## La2SbSe, (11-20)-oriented film, about 9 Å thick ({110} on the underlying cubic axes), with Ce for the outermost La
PBEsol results
net magnetic moment: 0.32 μB per atom

## Zr3GeO8 (space group I-42m), W substituting for Ge, 1 in 4
r²SCAN results
net spin moment of the cell: 2 μB

## AgCa2 (space group #189), (10-10) surface plane, 7.1 Å film
GAM results
remark: doubtful
density of states within about 0.2 eV of the Fermi level: 0.940 states/eV per atom

## PtTiTe4 (space group #164), aluminum-on-platinum substitution (Al(Pt)), 1 in 4
r²SCAN+D3(BJ) results
density of states within about 0.4 eV of the Fermi level: 0.429 states/eV per atom

## PtTiS4 (space group #164), neutral titanium on the platinum site (Ti(Pt)), 36-atom cell
rev-vdW-DF2 results
theoretical gap between filled and empty levels: 0.000 eV

## ScPtZn (space group Cmcm), neutral Zn vacancy, 36-atom cell
PBEsol results
density of states within about 0.4 eV of the Fermi level: 0.507 states/eV per atom

## Bi2ZnBa2 (space group #15)
HSE06 results
theoretical widest gap near the Fermi level: 0.570 eV
theoretical gap between filled and empty levels: 0.570 eV

## Ca6SO2Cl6 (space group #162)
HISS results
mean electron effective mass: 0.80 electron masses